orthorhombic actinium cobalt oxide (Ac3CoO6) [#36] | r2SCAN+U | Co magnetic moment 2.79 μB
trigonal Ti2Co4Ga3 intermetallic [#164] | r²SCAN | Ti magnetic moment -0.12 μB
tetragonal Y2Sc4Ge3O2 [#139] | r²SCAN | Y magnetic moment 0.06 μB | Sc magnetic moment 0.05 μB
Ra3Gd2MoO9 [P-3m1] | r²SCAN | Gd magnetic moment 6.80 μB